AlB$_3$Ir$_6$Y$_2$ (P-6m2) was studied in rSCAN (remark: doubtful: it includes the strain energy of another functional's geometry), where its formation energy equals -0.74 eV per atom.
Within OFR2, FePdPt$_4$ (P4/mmm) (remark: doubtful: it includes the strain energy of another functional's geometry) is found to have a formation energy of -0.12 eV per atom.
Within PET-OMAD-S (machine-learned potential), Al$_4$As$_2$CdPSbSe (Pm) is found to have a formation energy of -0.40 eV per atom.
Within DFT-HSE06, Ti4C2SSe (P-6m2) (remark: doubtful: it includes the strain energy of another functional's geometry) is found to have a formation energy of -1.33 eV per atom.